Calculated properties

At the rev-vdW-DF2 level, the band of the Si-H stretch of SiH bonded to three Si (2 modes per cell) at the reacting site after the step SiH2Cl2(g) → SiH2Cl* + Cl* (at two bonded surface atoms (bare Si and bare Si)) on otherwise hydrogen-covered silicon (110) face (supercell cross-section 1.3 nm²) (remark: the product may have lower forms) shows an intensity-weighted centroid of the harmonic frequencies of 2099 1/cm.

According to rev-vdW-DF2, the band of the bend of OH bonded to two Hf (mixed with the Hf-O stretch of OH bonded to two Hf; the 5th highest in wavenumber of 5 such; one mode per cell) at the reacting site after the step O-HfCl3* + H2O → O-HfCl2(OH)* + HCl (earlier: HfCl4 binds at O-H and loses Cl as HCl) on (-111) facet of monoclinic HfO₂ hydroxylated to 2.3 terminal and 2.3 bridging OH sites per nm² (supercell cross-section 1.3 nm²) (remark: such values missed their lab check in r2SCAN+rVV10; the product may have lower forms) has a harmonic vibrational wavenumber ν̃ of 473 1/cm.

At the r2SCAN meta-GGA level, a native nitrogen interstitial in GaN (gallium nitride) (charge -1, Cs symmetry, local vibrational mode: the highest of 5, mainly a stretch of N-N) shows an ω_harm of 1062 1/cm, a harmonic wavenumber after ¹⁴N → ¹⁵N isotopic substitution at the defect N atom of 1046 1/cm and a harmonic wavenumber ν̃ with one nitrogen-14 atom 1.45 Å from the defect's nitrogen replaced by nitrogen-15 of 1042 1/cm.

According to DFT (PBEsol), the band of the antisymmetric C-H stretch of CH3 bonded to N (the higher in wavenumber of 2 such; 3 modes per cell) at the reacting site after the step N-H* + Hf(NMe2)4 → N-Hf(NMe2)3* + HNMe2 on AlN(10-10), with one NH2 on each top Al and one H on each top N (0.9 nm² cell) (remark: the product may have lower forms) has an intensity-weighted centroid of the harmonic frequencies of 2972 1/cm.

At the RPBE at r²SCAN's lattice level, a defect pair of nitrogen replacing carbon and nitrogen in an interstitial position in 4H-silicon carbide (P6₃mc) (4H polytype, charge 0, Cs symmetry, local vibrational mode: the 3rd highest of 5) shows an ω_harm of 1002 1/cm.

According to r²SCAN+rVV10, a loss peak (mostly the O-H stretch of OH bonded to two Al; the higher in wavenumber of 2 such) in the infrared difference spectrum (after less before, reacting groups only, field normal to the surface, 20 cm-1 line width) of the step O-H* + SiH3(NSi2H6) → O-SiH3* + disilazane on (0001)-oriented α-Al₂O₃ with a hydroxylated surface (15.3 bridging OH sites/nm²) (supercell cross-section 1.4 nm²) (remark: such values missed their lab check in r2SCAN+rVV10; the product may have lower forms) has a harmonic vibrational wavenumber ν̃ of 3865 1/cm.

According to DFT (PBEsol), a defect pair of fluorine replacing sulfur and hydrogen in an interstitial position in 2H-molybdenum disulfide (P6₃/mmc) (2H polytype, at the measured lattice, charge 0, Cs symmetry, local vibrational mode: the highest of 3, mainly a stretch of Mo-H) has an ω_harm of 1993 1/cm.

At the DFT (PBEsol) level, the band of the Si-H stretch of SiH bonded to Ge (mixed with the Ge-H stretch of GeH bonded to three Ge; one mode per cell) at the reacting site after the step SiH3* → SiH* + H2(g) (at two bonded surface atoms (Ge-SiH3 and Ge-H)) on otherwise hydrogen-covered germanium (110) face (supercell cross-section 1.4 nm²) (remark: the product may have lower forms) shows a harmonic vibrational wavenumber ν̃ of 1987 1/cm.